Calculated properties

| Formula | Space group | System | experiment | Method | Remark | Result |
|---|---|---|---|---|---|---|
| lithium yttrium fluoride | R3̄m | - | LiYF4 (I41/a): shear modulus = 32 GPa, Young's modulus = 75 GPa | PBE | - | GH 21.39 GPa; VRH-averaged elastic modulus E 56.20 GPa; elastic stiffness coefficient c11 124.5 GPa; elastic stiffness coefficient c12 47.62 GPa; elastic stiffness coefficient c13 26.31 GPa |
| AlGaN₂ | R3̄m | - | - | MACE-MPA-0 (machine-learned potential) | - | GH 129.5 GPa; VRH-averaged elastic modulus E 325.3 GPa; elastic stiffness coefficient c11 456.1 GPa; elastic stiffness coefficient c12 130.5 GPa; elastic stiffness coefficient c13 82.79 GPa; elastic stiffness coefficient c33 491.2 GPa |
| Ga₅ScN₆ | Cm | - | - | PET-MAD-S 1.6 (machine-learned potential) | - | GH 89.88 GPa; VRH-averaged elastic modulus E 230.7 GPa; Voigt-Reuss-Hill Poisson ratio ν_VRH 0.283; longitudinal acoustic velocity (polycrystalline average) 7.302 km/s; transverse elastic wave velocity in the polycrystal 4.015 km/s; Debye characteristic temperature from elastic data 584.4 K |
| KBaI₃ | Pnma | - | - | PET-OMat-S+D3(BJ) (machine-learned potential) | - | GH 4.25 GPa; VRH-averaged elastic modulus E 11.34 GPa; relative energy vs. the P4/mbm polymorph -82.01 meV per atom; Voigt-Reuss-Hill Poisson ratio ν_VRH 0.335; longitudinal acoustic velocity (polycrystalline average) 2.098 km/s; transverse elastic wave velocity in the polycrystal 1.044 km/s |
| wurtzite SiGe | - | - | - | Tersoff (force field) | - | GH 56.95 GPa; VRH-averaged elastic modulus E 140.1 GPa; relative energy vs. the P3m1 polymorph 1.14 meV per atom |
| Ba₂TiZrO₆ | P4/mmm | - | - | PBEsol | - | GH 105.4 GPa; VRH-averaged elastic modulus E 261.7 GPa; elastic stiffness coefficient c11 320.5 GPa; elastic stiffness coefficient c12 91.90 GPa; elastic stiffness coefficient c13 92.56 GPa |
| indium bismuthide | R3̄m | - | - | MACE-MPA-0 (machine-learned potential) | - | GH 5.26 GPa; VRH-averaged elastic modulus E 15.09 GPa; relative energy vs. the P4/nmm polymorph 54.31 meV per atom; Voigt-Reuss-Hill Poisson ratio ν_VRH 0.434; longitudinal acoustic velocity (polycrystalline average) 2.257 km/s; transverse elastic wave velocity in the polycrystal 0.772 km/s |
| Pb₃HfTi₂O₉ | P3̄m1 | - | - | MACE-MPA-0 (machine-learned potential) | - | GH 76.63 GPa; VRH-averaged elastic modulus E 191.7 GPa; elastic stiffness coefficient c11 246.0 GPa; elastic stiffness coefficient c12 87.13 GPa; elastic stiffness coefficient c13 69.36 GPa; elastic stiffness coefficient c33 214.8 GPa |
| Co3Pd | R-3m | - | - | EAM (force field) | - | GH 59.47 GPa; VRH-averaged elastic modulus E 160.4 GPa; elastic stiffness coefficient c11 275.8 GPa; elastic stiffness coefficient c12 135.2 GPa; elastic stiffness coefficient c13 117.9 GPa; elastic stiffness coefficient c33 298.0 GPa |
| SnGe₃Si₈ | P3m1 | - | - | SevenNet-l3i5 (machine-learned potential) | - | GH 38.59 GPa; VRH-averaged elastic modulus E 98.73 GPa; elastic stiffness coefficient c11 130.0 GPa; elastic stiffness coefficient c12 50.09 GPa; elastic stiffness coefficient c13 43.72 GPa; elastic stiffness coefficient c33 135.3 GPa |
| hexagonal tungstic oxide | P6/mmm | - | - | PBEsol | - | GH 117.3 GPa; VRH-averaged elastic modulus E 290.8 GPa; elastic stiffness coefficient c11 390.1 GPa; elastic stiffness coefficient c12 91.38 GPa; elastic stiffness coefficient c13 32.38 GPa |
| WNb₃ | P4/mmm | lattice parameters set to WMo₃ values | - | PET-OMat-S (machine-learned potential) | - | GH 48.56 GPa; VRH-averaged elastic modulus E 138.5 GPa; elastic stiffness coefficient c11 374.0 GPa; elastic stiffness coefficient c12 301.9 GPa; elastic stiffness coefficient c13 261.1 GPa; elastic stiffness coefficient c33 413.6 GPa |
| NbTaCSi | R3m | - | - | MACE-MPA-0 (machine-learned potential) | - | GH 52.50 GPa; VRH-averaged elastic modulus E 143.3 GPa; elastic stiffness coefficient c11 279.0 GPa; elastic stiffness coefficient c12 138.6 GPa; elastic stiffness coefficient c13 137.2 GPa; elastic stiffness coefficient c33 217.3 GPa |
| InGa₂N₂Sb | I4̄m2 | - | - | PET-OMat-S (machine-learned potential) | - | GH 17.34 GPa; VRH-averaged elastic modulus E 48.59 GPa; elastic stiffness coefficient c11 102.1 GPa; elastic stiffness coefficient c12 79.05 GPa; elastic stiffness coefficient c13 70.35 GPa; elastic stiffness coefficient c33 94.86 GPa |
| Hf₂Zr₂NbN₅ | R3̄m | - | - | PET-OMat-S (machine-learned potential) | - | GH 131.2 GPa; VRH-averaged elastic modulus E 334.7 GPa; elastic stiffness coefficient c11 410.6 GPa; elastic stiffness coefficient c12 152.8 GPa; elastic stiffness coefficient c13 183.6 GPa; elastic stiffness coefficient c33 374.4 GPa |
| Hf₅Al₂C₃ | R3̄m | - | - | PET-OMAD-S (machine-learned potential) | - | GH 96.35 GPa; VRH-averaged elastic modulus E 234.7 GPa; elastic stiffness coefficient c11 279.0 GPa; elastic stiffness coefficient c12 79.21 GPa; elastic stiffness coefficient c13 74.24 GPa; elastic stiffness coefficient c33 237.3 GPa |
| LuAuSn | F-43m | - | - | r2SCAN | - | GH 48.70 GPa; VRH-averaged elastic modulus E 125.0 GPa; elastic stiffness coefficient c11 148.6 GPa; elastic stiffness coefficient c12 70.06 GPa; elastic stiffness coefficient c44 56.23 GPa; Voigt-Reuss-Hill Poisson ratio ν_VRH 0.283 |
| InGaSeTe | P6̄m2 | - | - | PBE+D3(BJ) | doubtful | GH 14.88 GPa; VRH-averaged elastic modulus E 37.83 GPa; elastic stiffness coefficient c11 64.88 GPa; elastic stiffness coefficient c12 19.64 GPa; elastic stiffness coefficient c13 12.52 GPa; elastic stiffness coefficient c33 38.95 GPa |
| Ge₂SnC₃ | P3m1 | - | - | MACE-MPA-0 (machine-learned potential) | - | GH 68.36 GPa; VRH-averaged elastic modulus E 175.9 GPa; elastic stiffness coefficient c11 248.2 GPa; elastic stiffness coefficient c12 96.42 GPa; elastic stiffness coefficient c13 67.64 GPa; elastic stiffness coefficient c33 276.1 GPa |
| Cd₄Se₃Te | Pmm2 | lattice parameters set to Hg₄Se₃Te values | - | PBEsol | - | GH 15.49 GPa; VRH-averaged elastic modulus E 41.59 GPa; Voigt-Reuss-Hill Poisson ratio ν_VRH 0.343; longitudinal acoustic velocity (polycrystalline average) 3.409 km/s; transverse elastic wave velocity in the polycrystal 1.668 km/s |
| Ge₃Si₃N₈ | C2 | - | - | PET-OMat-S (machine-learned potential) | - | GH 127.4 GPa; VRH-averaged elastic modulus E 319.2 GPa; Voigt-Reuss-Hill Poisson ratio ν_VRH 0.253; hardness (Vickers, empirical estimate) 19.23 GPa; longitudinal acoustic velocity (polycrystalline average) 9.150 km/s; transverse elastic wave velocity in the polycrystal 5.260 km/s |
| InGaPAs | R3m | - | - | PET-OMat-S (machine-learned potential) | - | GH 33.74 GPa; VRH-averaged elastic modulus E 84.87 GPa; elastic stiffness coefficient c11 108.5 GPa; elastic stiffness coefficient c12 37.10 GPa; elastic stiffness coefficient c13 28.06 GPa; elastic stiffness coefficient c33 122.3 GPa |
| CsPbF₂I | Pmmm | - | - | PET-MAD-S 1.6 (machine-learned potential) | - | GH 5.39 GPa; VRH-averaged elastic modulus E 15.13 GPa; Voigt-Reuss-Hill Poisson ratio ν_VRH 0.404; longitudinal acoustic velocity (polycrystalline average) 2.497 km/s; transverse elastic wave velocity in the polycrystal 1.003 km/s; Debye characteristic temperature from elastic data 107.3 K |
| CuGaCl₄ | P2/m | - | - | PBE+D3(BJ) | - | GH 5.77 GPa; VRH-averaged elastic modulus E 15.93 GPa |